Within r²SCAN, pre-perovskite lead(II) titanate (I4/m, tetragonal) is found to have a frequency of the highest polar LO mode of 819 cm^-1.
ScInO3 (R-3, rhombohedral) was studied in r²SCAN, where its frequency of the highest polar LO mode equals 672 cm^-1.
Within r2SCAN+U and HSE06, SrFe3O(PO4)3 (P21/m, monoclinic) is found to have a frequency of the highest polar LO mode of 1234 cm^-1.
Within r2SCAN and r2SCAN+rVV10, LaGaSe2 (Cm) is found to have a frequency of the highest polar LO mode of 241 cm^-1.